Computed values

Task: estimate the HSE06 hybrid DFT result for a slab cut parallel to the (001) plane of CuZrHfSi4 (about 7 Å thick (on the ordered crystal's own axes), with Au for the outermost Cu) (remark: doubtful).
Answer: mean density of states in a window of roughly ±0.2 eV centred on E_F 0.433 states/eV per atom